Calculated properties

| formula | space group | system | theory | remark | calculated energy band gap [eV] | expt. |
|---|---|---|---|---|---|---|
| La2Au4Ag3 | Fmmm | (001) surface, 21.7 Å film | HSE06 | - | 0.0 | - |
| CoCu2 | P-6m2 | - | PBEsol+DMFT | - | 0.0 | - |
| Y3Pt2Ni | - | thin (110)-oriented layer, ~12 Å thick ({110} of the parent cubic lattice), outermost Pt replaced by Ir | HSE03 | - | 0.0 | - |
| ScZrRuCo (110) surface | F-43m | 8.9 Å thick film | HSE06 | - | 0.0 | - |
| L12 YbIn3 (111) surface | - | 13.2 Å thick film | HSE06 | - | 0.0 | - |
| In8Sn3 (110) surface | C2/m | 13.0 Å thick film | HSE06 | - | 0.0 | - |
| MgGa2 | P6_3/mmc | - | HSE06 | - | 0.0 | - |
| GdCu | Pm-3m | (110) surface, 9.7 Å film | HSE06 | - | 0.0 | - |
| Zr3PtN | Cmcm | - | HISS | - | 0.0 | - |
| FeIr2 (001) surface | C2/m | 12.1 Å thick film | HSE06 | not the ground state | 0.0 | - |
| L21 MnCu2Al | - | - | TM | - | 0.0 | band gap 0 eV (Heusler, metallic, no gap) |
| Tl2HgSnTe4 | I-42m | - | HISS+SOC | - | 0.8 | - |